Calculated properties

Zr₂Ag₂In₃Sn in Fmmm by WC => density of states N(E) averaged over approximately EF ± 0.2 eV 0.374 states/eV per atom
Ca5PdAu4 in P4/mmm by HISS (remark: doubtful: the k-mesh, or the interpolation on it, may be too coarse) => density of states N(E) averaged over approximately EF ± 0.2 eV 0.439 states/eV per atom
CsCrO₂ in Fd-3m by HLE17 => density of states N(E) averaged over approximately EF ± 0.2 eV 0.522 states/eV per atom, degree of spin polarisation around EF 100 %, maximum site-projected spin moment 3.012 Bohr magnetons
Pt₅Pd₂Zn in I4/mmm by SOGGA11 => density of states N(E) averaged over approximately EF ± 0.2 eV 1.001 states/eV per atom
FeNiAl₂ in P4/mmm by HSE12 => density of states N(E) averaged over approximately EF ± 0.2 eV 0.207 states/eV per atom, mean Fermi velocity ⟨vF⟩ 7.526 10⁵ m/s
Fe2Co2Si in R-3m, on the lattice of Fe2Co2Al by HSE03 => density of states N(E) averaged over approximately EF ± 0.2 eV 0.368 states/eV per atom, degree of spin polarisation around EF -32.40 %, maximum site-projected spin moment 3.017 Bohr magnetons
Pd8AgAu in P2/m, on the lattice of Cu8AgAu by HSE03 => density of states N(E) averaged over approximately EF ± 0.2 eV 1.138 states/eV per atom
AgCrRh₂ in P4/mmm, lattice parameters set to MgCrRh₂ values by r²SCAN => density of states N(E) averaged over approximately EF ± 0.2 eV 0.850 states/eV per atom, mean Fermi velocity ⟨vF⟩ 3.137 10⁵ m/s, degree of spin polarisation around EF 20.23 %, maximum site-projected spin moment 2.518 Bohr magnetons
Fe2Rh3Pt2Ni in Amm2 by GGA-PBEsol => density of states N(E) averaged over approximately EF ± 0.2 eV 1.428 states/eV per atom, degree of spin polarisation around EF 4.27 %, maximum site-projected spin moment 2.479 Bohr magnetons
A15 Cr3Pt in Pm-3n, +2.25% biaxial strain in the (111) plane, other dimensions held by r²SCAN => density of states N(E) averaged over approximately EF ± 0.2 eV 1.505 states/eV per atom, strain energy Es 22.32 meV atom⁻¹, average in-plane stress (σxx + σyy)/2 (tensile > 0) 12.03 GPa
WFeNi₆ in P4/mmm, 10 GPa by SCAN+rVV10 => density of states N(E) averaged over approximately EF ± 0.2 eV 0.897 states/eV per atom, degree of spin polarisation around EF -16.80 %, maximum site-projected spin moment 3.224 Bohr magnetons
Co2PtNi3 in P3m1 by WC => density of states N(E) averaged over approximately EF ± 0.2 eV 1.237 states/eV per atom, degree of spin polarisation around EF -72.44 %, maximum site-projected spin moment 1.797 Bohr magnetons
RhPdO2 in R-3m, -2.4% uniaxial strain along [0001] by HSE => density of states N(E) averaged over approximately EF ± 0.2 eV 0.090 states/eV per atom
MnCoP in P-62m, lattice parameters set to MnRhP values by HSE12s => density of states N(E) averaged over approximately EF ± 0.2 eV 0.526 states/eV per atom, degree of spin polarisation around EF -45.07 %, maximum site-projected spin moment 4.465 Bohr magnetons
Nb₃Se₂Te₄ in P-6m2 by r2SCAN+SOC => density of states N(E) averaged over approximately EF ± 0.2 eV 0.990 states/eV per atom
1T-VS₂, 6 GPa by LDA (VWN) => density of states N(E) averaged over approximately EF ± 0.2 eV 0.681 states/eV per atom, mean Fermi velocity ⟨vF⟩ 3.433 10⁵ m/s